Simulation summary

hybrid DFT (HSE06) predicts that CuMg2Cl6 (C2/m) has a calculated band gap of 2.2 eV.
hybrid DFT (HSE06) gives ordered VSe1.5S0.5 (P-6m2) a calculated band gap of 0.0 eV.
r2SCAN+rVV10 gives Bi2InK2Na (Ibam) a calculated direct band gap with SOC of 0.06 eV.
DFT (r2SCAN) gives Ag3Cu3Zn2 (Pm) a ρλ figure of merit along the worst transport axis of 11.2 ×10⁻¹⁶ Ω m².
DFT (r2SCAN) predicts that Ag7STe3 (Cm) has an Ag-4d N(EF) per eV per Ag atom of 0.13, a Te-5s N(EF) per eV per Te atom of 0.007, a Te-5p N(EF) per eV per Te atom of 0.84 and a S-3p N(EF) per eV per S atom of 0.44.
r2SCAN+rVV10 gives C24H22K2O12P4 (P-1) a single-crystal elastic constant C11 of 24.4 GPa, a single-crystal elastic constant C12 of 19.0 GPa, a single-crystal elastic constant C13 of 21.1 GPa, a single-crystal elastic constant C22 of 33.4 GPa, a single-crystal elastic constant C23 of 21.8 GPa and a single-crystal elastic constant C33 of 68.9 GPa.
DFT (r2SCAN) predicts that AgPt14Sb (Cmmm) has an unscreened Drude ħω_p of 6.55 eV, a lowest principal unscreened plasma frequency of 5.99 eV, a plasmonic FOM (−Re ε/Im ε) at 633 nm of 1.0, a solar absorptance at zero transmittance of 23 %, a luminous transmittance of a 10 nm thick film of 23 % and a hyperbolic window width of 0.00 eV.
r2SCAN+U gives SrCa7Co6Fe2O24 (Amm2) a calculated E_CBM − E_VBM in the gapped spin channel of 0.79 eV.
r2SCAN+U gives AsCl6CoNa (P312) a ΔE to next VB (same spin) of 0.09 eV.
r2SCAN+U+rVV10 gives H2O6P2Ti (P-3) an average Ti Bader charge of 2.53 e, an average H Bader charge of -0.55 e, an average P Bader charge of 3.68 e and an average O Bader charge of -1.46 e.
DFT (r2SCAN) gives InNi2SbZr2 (I-42d) an energy above the convex hull of 0.0 meV/atom, an E_coh per atom of 4.99 eV per atom, a density of 7.80 g/cm³ and a formation energy with SOC of -0.721 eV per atom.
r2SCAN+rVV10 predicts that ordered Mg0.5Cd0.5Te (R3m) has a zz component of the Mg electric-field-gradient tensor in its principal axis system of 0.068 ×10²¹ V/m², an asymmetry parameter η of the Mg EFG tensor of 0.00, an absolute value of eQV_zz/h at the magnesium nucleus of 0.327 MHz, a maximum magnesium nuclear quadrupole resonance (NQR) frequency of 0.098 MHz, a zz component of the Cd electric-field-gradient tensor in its principal axis system of -0.105 ×10²¹ V/m² and an asymmetry parameter η of the Cd EFG tensor of 0.00.
DFT (r2SCAN) gives ordered Zr0.5Ti0.5B2 (Immm) an electron occupation of the 4d subshell per zirconium atom of 3.0, a normalized first moment of the occupied Zr 4d projected density of states about EF of -4.01 eV, an electron occupation of the 3d subshell per titanium atom of 2.8, a normalized first moment of the occupied Ti 3d projected density of states about EF of -2.94 eV, an electron occupation of the 2p subshell per boron atom of 2.5 and a normalized first moment of the occupied B 2p projected density of states about EF of -4.98 eV.
DFT (r2SCAN) predicts that LaNi4Au8 (I4/mmm) has a ΔEf of -0.2 eV per atom.
hybrid DFT (HSE06) predicts that IrLaO6Ra2 (Fm-3m) has a calculated band gap of 1.0 eV.
r2SCAN+U predicts that F10Mn3Rb4 (I4/mmm) has a minimum Mn–F interatomic distance of 2.10 Å and a minimum Rb–F interatomic distance of 2.78 Å.